First-principles data

SevenNet-0 (machine-learned potential) predicts that Fe₃Co₂Pd₂ (No. 160) has a lowest zone-center optical phonon frequency (negative if imaginary) of -73.36 cm⁻¹.

DFT (r2SCAN) predicts that fluorite-type nickel disilicide (-3% uniaxial strain along [001]) has a lowest zone-center optical phonon frequency (negative if imaginary) of 318.9 cm⁻¹.